Calculated properties

At the r2SCAN+rVV10 + harmonic transition-state theory on rescaled rev-vdW-DF2 geometries and vibrations level, inward hopping of Cl atoms at the CoSi(100) surface with Co/Si termination (1.3 Cl atoms/nm², from the most stable surface site to the most stable site 2.15–4.3 Å below the surface) (remark: not checked against measurements; the slab may have a lower magnetic state; a lower route may have been missed; the saddle leads to a state with a displaced host atom) shows a log10 k (k in s⁻¹) at 200 °C of -101.5, a log10 k (k in s⁻¹) at 300 °C of -81.7 and a log10 k (k in s⁻¹) at 400 °C of -67.8.
At the RPBE + harmonic transition-state theory on rescaled rev-vdW-DF2 geometries and vibrations level, carbon diffusion from below toward the θ-CuAl2(001) surface with Al termination (1.4 C atoms/nm², from the lowest-energy site at a depth of 2.15–5 Å to the lowest-energy site within 2.15 Å below the surface) (remark: not checked against measurements) shows a log10 k (k in s⁻¹) at 200 °C of 7.4, a log10 k (k in s⁻¹) at 300 °C of 8.4 and a log10 k (k in s⁻¹) at 400 °C of 9.1.
At the transition-state theory on r2SCAN+rVV10 level, the reaction S-S + CH3OH → S-OCH3 + H-S of one molecule with one S-S bond in amorphous GeS2 (at one 2.05 Å bond picked as typical, with the attacked S bonded to 1 S and 1 Ge, and the leaving S to 1 S and 1 Ge at an angle of 101° to the bond) (remark: not checked against measurements; a learned potential made the glass; may be several orders of magnitude too high; the highest of 2 saddles; no tunnelling or back reaction) shows a log₁₀ k (k in s⁻¹, from the reactant complex, 25 °C) of -30.7 and a log10 of the number of reactions per bond per second at 25 °C when equilibrated with the gas at 1 bar of -35.6.
According to BEEF-vdW + harmonic transition-state theory on rescaled rev-vdW-DF2 geometries and vibrations, hydrogen outdiffusion at the molybdenum (111) surface (most weakly held atom of an adsorbed H layer, 15.5 atoms per nm² (8 per cell), remainder left on the surface, deeper minimum (2.15–4.3 Å) to shallower minimum (≤ 2.15 Å), both lowest-energy sites, tunneling ignored) (remark: not checked against measurements; the saddle leads to a state with another adatom moved) has a log10 k (k in s⁻¹) at 200 °C of 10.8, a log10 k (k in s⁻¹) at 300 °C of 11.2 and a log10 k (k in s⁻¹) at 400 °C of 11.6.
At the rev-vdW-DF2 + harmonic transition-state theory level, near-surface diffusion of atomic F into the Rh(111) slab (the most weakly bound atom of an adsorbed layer of 5.3 F atoms/nm² (3 per cell), with the others left on the surface, from its most stable site on the surface to that 2.15 to 4.3 Å deep) (remark: not checked against measurements; a lower route may have been missed) shows a log10 k (k in s⁻¹) at 200 °C of -49.7, a log10 k (k in s⁻¹) at 300 °C of -39.0 and a log10 k (k in s⁻¹) at 400 °C of -31.4.
According to BEEF-vdW + harmonic transition-state theory on rescaled rev-vdW-DF2 geometries and vibrations, F in-diffusion at Si-terminated TaSi2(10-12) (F coverage 4.9 nm⁻² (5 per cell), least strongly bound atom, lowest-energy adsorption site → lowest-energy subsurface site (depth ≤ 2.15 Å), others stay on the surface) (remark: not checked against measurements) has a log10 k (k in s⁻¹) at 200 °C of -29.3, a log10 k (k in s⁻¹) at 300 °C of -22.1 and a log10 k (k in s⁻¹) at 400 °C of -17.0.
According to r2SCAN+rVV10 + harmonic transition-state theory on rescaled rev-vdW-DF2 geometries and vibrations, B in-diffusion at Si-terminated ZrSi2(021) (axes c < a < b, 1.6 B atoms/nm², from its most stable site up to 2.58 Å deep to that 2.58 to 5.16 Å deep) (remark: not checked against measurements; metastable, as a structure with a displaced host atom lies lower; the saddle leads to a state with a displaced host atom) has a log10 k (k in s⁻¹) at 200 °C of -1.8, a log10 k (k in s⁻¹) at 300 °C of 0.8 and a log10 k (k in s⁻¹) at 400 °C of 2.6.
According to r2SCAN+rVV10 + harmonic transition-state theory on rescaled rev-vdW-DF2 geometries and vibrations, inward diffusion of O at the Al-terminated RuAl(100) surface (the most weakly bound atom of an adsorbed layer of 9.8 O atoms/nm² (7 per cell), with the others left on the surface, from its most stable site on the surface to that up to 2.15 Å deep) (remark: not checked against measurements; the layer reconstructs the surface, and other reconstructions may be lower; a whole plane shifted sideways, so it may depend on the slab's size; rough, as the saddle is mainly a motion of other atoms; the saddle leads to a state with another adatom moved) has a log10 k (k in s⁻¹) at 200 °C of 0.4, a log10 k (k in s⁻¹) at 300 °C of 2.6 and a log10 k (k in s⁻¹) at 400 °C of 4.1.
According to transition-state theory on r2SCAN+rVV10, the reaction Zn-O + H2 → Zn-H + H-O of one molecule with one Zn-O bond in glassy InGaZnO4 (for one 2.05 Å bond chosen for a low-energy transition state, attacked Zn bonded to 4 O, leaving O bonded to 2 Ga and 2 Zn at 99°, 113° and 126° to that bond) (remark: not checked against measurements; a learned potential made the glass; other bonds change too; may be several orders of magnitude too high; the search is unsure in glasses with a metal; reducing the cations instead may be far more favourable; no tunnelling or back reaction) has a log₁₀ k (k in s⁻¹, from the reactant complex, 25 °C) of -2.9 and a log10 of the number of reactions per bond per second at 25 °C when equilibrated with the gas at 1 bar of -7.8.
At the BEEF-vdW + harmonic transition-state theory on rescaled rev-vdW-DF2 geometries and vibrations level, diffusion of subsurface Cl toward the Ni/Si-terminated NiSi(111) surface (axes b < a < c, 1.3 Cl atoms/nm², from its most stable site 2.15 to 4.3 Å deep to that on the surface) (remark: not checked against measurements; a whole plane shifted sideways, so it may depend on the slab's size; metastable, as a structure with a displaced host atom lies over 1 eV lower; rough, as the saddle is mainly a motion of other atoms; the saddle leads to a state with a displaced host atom; almost no barrier, so only a formal rate) shows a log10 k (k in s⁻¹) at 200 °C of 12.5, a log10 k (k in s⁻¹) at 300 °C of 12.5 and a log10 k (k in s⁻¹) at 400 °C of 12.6.
According to transition-state theory on r2SCAN+rVV10, the reaction B-O + CH3OH → B-OCH3 + H-O of one molecule with one B-O bond in B/P co-doped amorphous silica (3 B and 2 P per 14 Si, Si28B6P4O75 supercell) (at one 1.35 Å bond selected for low product energy, attacked B coordinated by 3 O, leaving O by 1 B and 1 Si, B–O–Si angle 155°) (remark: not checked against measurements; the glass is a bond-switching model; may be several orders of magnitude too high; a higher saddle may lie on the way; no tunnelling or back reaction) has a log₁₀ k (k in s⁻¹, from the reactant complex, 25 °C) of -11.0 and a log10 of the number of reactions per bond per second at 25 °C when equilibrated with the gas at 1 bar of -11.1.
According to rev-vdW-DF2 + harmonic transition-state theory, diffusion of subsurface N toward the Si/Ti-terminated Ti5Si3(0001) surface (subsurface (up to 2.15 Å deep) → surface, most stable site of each, for the weakest-bound N at 10.4 atoms/nm² (5/cell), others still adsorbed) (remark: not checked against measurements; metastable, as a structure with one of the layer's atoms under the surface lies lower; the highest saddle may be that of a move along the surface; rough, as the saddle is mainly a motion of other atoms) has a log10 k (k in s⁻¹) at 200 °C of -26.0, a log10 k (k in s⁻¹) at 300 °C of -19.2 and a log10 k (k in s⁻¹) at 400 °C of -14.4.
According to RPBE + harmonic transition-state theory on rescaled rev-vdW-DF2 geometries and vibrations, surfaceward diffusion of S at RhSi(011) with the MnP structure (Si termination) (b < a < c, 1.3 × 10¹⁴ cm⁻² S, initial state the most stable site at 2.15–4.3 Å, final state the most stable site up to 2.15 Å deep) (remark: not checked against measurements; a whole plane shifted sideways, so it may depend on the slab's size; a lower route may have been missed; rough, as the saddle is mainly a motion of other atoms; the saddle leads to a state with a displaced host atom) has a log10 k (k in s⁻¹) at 200 °C of -4.0, a log10 k (k in s⁻¹) at 300 °C of -1.0 and a log10 k (k in s⁻¹) at 400 °C of 1.1.
At the BEEF-vdW + harmonic transition-state theory on rescaled rev-vdW-DF2 geometries and vibrations level, near-surface diffusion of atomic O into the Ru(0001) slab (O overlayer of areal density 10.5 nm⁻² (6 atoms per cell), most weakly held atom penetrating from its optimal site no more than 2.15 Å beneath the surface to its optimal site 2.15 to 4.3 Å beneath it, remainder left adsorbed) (remark: not checked against measurements) shows a log10 k (k in s⁻¹) at 200 °C of -7.9, a log10 k (k in s⁻¹) at 300 °C of -4.2 and a log10 k (k in s⁻¹) at 400 °C of -1.7.
At the transition-state theory on r2SCAN+rVV10 level, the reaction Zn-O + H2 → Zn-H + H-O of one molecule with one Zn-O bond in amorphous ZnSnO3 (at one 2.06 Å bond picked as typical, with the attacked Zn bonded to 5 O, and the leaving O to 2 Sn and 2 Zn at angles of 104°, 109° and 110° to the bond) (remark: not checked against measurements; a learned potential made the glass; may be several orders of magnitude too high; the search is unsure in glasses with a metal; reducing the cations instead may be far more favourable; the attacked bond doesn't fully break; a higher saddle may lie on the way; no tunnelling or back reaction) shows a log₁₀ k (k in s⁻¹, from the reactant complex, 25 °C) of 0.0 and a log10 of the number of reactions per bond per second at 25 °C when equilibrated with the gas at 1 bar of -21.1.
At the transition-state theory on r2SCAN+rVV10 level, the reaction Al-O + H2 → Al-H + H-O of one molecule with one Al-O bond in amorphous LaAlO3 (at one 1.81 Å bond picked as typical, with the attacked Al bonded to 5 O, and the leaving O to 2 Al and 1 La at angles of 114° and 125° to the bond) (remark: not checked against measurements; a learned potential made the glass; other bonds change too; may be several orders of magnitude too high; the search is unsure in glasses with a metal; includes the molecule's move from another atom, where it may react more easily; the attacked bond doesn't fully break; no tunnelling or back reaction) shows a log₁₀ k (k in s⁻¹, from the reactant complex, 25 °C) of -12.4.